| Formula | System | Method | Remark | E_B(Hf 4f7/2) − E_B(substrate Hf 4f7/2) [eV] | ΔBE_initial(Hf 4f7/2) vs. substrate peak [eV] | Final-state (screening) contribution to the Hf 4f7/2 binding energy shift from the substrate line [eV] |
|---|---|---|---|---|---|---|
| hydroxylated m-HfO2(-111) with 2.3 terminal OH, 2.3 bridging OH and 2.3 H2O per nm² | surface Hf atom (bonded to 6 O, and to N of the adsorbate; 2.0 Å below the adsorbate-free surface's top heavy atom) beside intact adsorbed aniline, adsorbate coverage of 0.76 per nm² | r2SCAN ΔSCF on r2SCAN+rVV10 geometries | its lab check passed, but had no case like this; less sure for a transition metal in a compound | 0.18 | 0.15 | 0.03 |